[r2SCAN] B₂NP [R3m], -0.75% (0001) biaxial strain: lowest zone-centre optic mode frequency (negative when imaginary) = 203.4 cm⁻¹